First-principles data

1. the gas-phase ion-pair formation e⁻ + Ta(NtBu)(NH2)2 → Ta(NH2)2⁻ + NtBu⁺ (rearranged) + e⁻: B2GP-PLYP-D3(BJ)//ωB97X-D3(BJ) (remark: not checked against measurements; spin-contaminated) thermochemical onset at 0 K 12.11 eV